Computed values

Hf3Ti2Se6Te4 (P3m1) | PBE+D3(BJ) | density of states within about 0.4 eV of the Fermi level: 0.293 states/eV per atom
Ni2PCl (P4mm) | LDA | density of states within about 0.4 eV of the Fermi level: 0.762 states/eV per atom